Simulation summary

Sn atom inserted into amorphous Ti₃₈B₂₅N₃₇, initially placed in the largest voids and relaxed, averaged over sites by RPBE on r²SCAN geometries (remark: the same calculation in r2SCAN missed its lab check; a learned potential made the glass; other atoms move most in some hops; a lower path may be missing; single hops understate the barrier to diffusion) → barrier of the easiest single hop 2.03 eV, solution energy at the easiest hop's saddle (against bulk Sn) 4.01 eV